tetragonal SrAg3Ga intermetallic (I4mm), neutral native gallium interstitial, 25-atom supercell | GGA-PBEsol | electronic density of states near the Fermi level (within about 0.4 eV) 0.428 states/eV per atom
orthorhombic tantalum boride (Ta3B4) (Immm), strontium substituting for tantalum (7-fold site), 1/15 substitution | HSE | electronic density of states near the Fermi level (within about 0.4 eV) 0.195 states/eV per atom
tetragonal Ti5Pt3 intermetallic (P-4m2), copper substituting for platinum (12-fold site), 1/12 substitution | GGA-PBEsol | electronic density of states near the Fermi level (within about 0.4 eV) 0.917 states/eV per atom
Ta3W (P4/mmm), Ti substituting for W, 1 in 8 | HSE | electronic density of states near the Fermi level (within about 0.4 eV) 0.910 states/eV per atom
orthorhombic niobium tungsten titanium oxide (NbWTi2O8) (Cmm2), neutral hydrogen interstitial defect, 24-atom supercell | GGA-PBEsol | electronic density of states near the Fermi level (within about 0.4 eV) 0.464 states/eV per atom
monoclinic scandium zirconium antimonide (Sc5ZrSb6) (C2/m), neutral scandium vacancy (site 2 of 3), 48-atom supercell | GGA-PBEsol | electronic density of states near the Fermi level (within about 0.4 eV) 0.286 states/eV per atom
orthorhombic copper chromium tin selenide (CuCrSnSe4) (Imma) | r²SCAN | electronic density of states near the Fermi level (within about 0.4 eV) 0.176 states/eV per atom | degree of spin polarisation around E_F 13.92 % | max. atomic spin moment m_s 3.128 Bohr magnetons
rhombohedral niobium rhenium nitride (Nb8ReN9) (R3m), well-separated dopants | vdW-DF2 | electronic density of states near the Fermi level (within about 0.4 eV) 0.311 states/eV per atom
C15 Cr2Nb (Fd-3m), vanadium substituting for niobium, 1/8 substitution | DFT-LDA | electronic density of states near the Fermi level (within about 0.4 eV) 1.140 states/eV per atom
tetragonal copper aluminum sulfide (Cu3AlS4) (I-42m), neutral copper vacancy (site 2 of 2), 40-atom supercell | HSE | electronic density of states near the Fermi level (within about 0.4 eV) 0.535 states/eV per atom
cubic Ni4AuIn intermetallic (F-43m), zinc substituting for gold, 1/4 substitution | r2SCAN+SOC (remark: not the ground state; doubtful) | electronic density of states near the Fermi level (within about 0.4 eV) 0.992 states/eV per atom
Sc2PSe (R-3m) | r2SCAN+D3(BJ) | electronic density of states near the Fermi level (within about 0.4 eV) 0.384 states/eV per atom